Computed values

When orthorhombic MnRhNi6 (Fmmm, No. 69) is calculated with PBEsol+DMFT, the calculated band gap is 0.00 eV.
We ran GW (G0W0 from r²SCAN) on tetragonal SrCaTe4 (P4/nbm, No. 125) and found that its calculated band gap is 1.20 eV.
When tetragonal Y2RePt3Si4 (P-4m2, No. 115) (+4.5% biaxial strain in the (001) plane) is calculated with HSE06 hybrid DFT, the calculated band gap is 0.00 eV.
We ran HSE06+D3 on Xe (Im-3m) and found that its calculated band gap is 7.38 eV. As measured, Xe (solid) has a band gap of 9.3 eV (solid, at zero pressure).
When triclinic C6Cl8O4 (P-1, No. 2) (at 3 GPa) is calculated with rVV10, the calculated band gap is 2.11 eV.
We ran HSE06+D3(BJ) on monoclinic TiSnS2Se2 (Cm, No. 8) (-0.8% uniaxial strain along [010]) and found that its calculated band gap is 0.00 eV.
We ran MGGAC on SrCO3 (R32) and found that its calculated band gap is 5.52 eV.
When cubic TiTcPdAl (F-43m, No. 216) is calculated with WC, the calculated band gap is 0.00 eV.
When tetragonal CdTiGa2 (P4/mmm, No. 123) is calculated with HSE06 hybrid DFT, the calculated band gap is 0.00 eV.
When Nb3S5Se (P3m1) is calculated with DFT-LDA, the calculated band gap is 0.00 eV.
We ran sX-LDA on monoclinic Bi4SeSTe4 (Pm, No. 6) and found that its calculated band gap is 0.74 eV.
When PbMgS2 (I-42d) is calculated with HSE06 hybrid DFT, the calculated band gap is 1.82 eV.
We ran DFT-LDA on orthorhombic CH3Cl (Cmc21, No. 36) and found that its calculated band gap is 5.28 eV.
When orthorhombic TlCrO2Cl2 (Pmm2, No. 25) (spins alternating (010) planes) is calculated with HSE06 hybrid DFT, the calculated band gap is 2.88 eV.
We ran PBEsol+DMFT on orthorhombic V2AlB2 (Cmmm, No. 65) (on the lattice of Mn2AlB2) and found that its calculated band gap is 0.00 eV.
We ran HSE06+D3 on monoclinic Mo3WSe8 (Cm, No. 8) and found that its calculated band gap is 1.49 eV.
We ran HSE06 hybrid DFT on trigonal NiTl2F6 (P-3m1, No. 164) (on the lattice of PdTl2F6) and found that its calculated band gap is 2.46 eV.
We ran HSEsol on cubic TiAl7 (Fm-3m, No. 225) and found that its calculated band gap is 0.00 eV.
When orthorhombic MgHF (Cmmm, No. 65) is calculated with HSE06 hybrid DFT, the calculated band gap is 5.49 eV.
We ran HSEsol on trigonal Ba3La6CoCu2 (P-31m, No. 162) (P-31m order with 67% unlike pairs) and found that its calculated band gap is 0.00 eV.
When trigonal Y2Pt3PdAl2 (P3m1, No. 156) is calculated with DFT (PBEsol), the calculated band gap is 0.00 eV.
When tetragonal La2MnPt3As4 (P-4m2, No. 115) (spins alternating (001) planes) is calculated with HSE06 hybrid DFT, the calculated band gap is 0.00 eV.
We ran DFT (PBEsol) on trigonal Zr6Ge2N (P-31m, No. 162) (+2% biaxial strain in the (11-20) plane) and found that its calculated band gap is 0.00 eV.
When tetragonal Ru4CoAu4 (I4/mmm, No. 139) (-3.6% biaxial strain in the (100) plane, other dimensions held) is calculated with r2SCAN meta-GGA, the calculated band gap is 0.00 eV.